- Ni12Sn3Te2 (I4mm), wavelength: 633, thickness: 10: r2SCAN plasma energy (minimum over polarisation directions) 1.16 eV, ratio of the second-largest to the largest principal plasma energy 1, power reflection coefficient at 633 nm 66 %, Q_LSP (−ε′/ε″) at 633 nm 0.63, L* value 82, CIELAB red–green component -1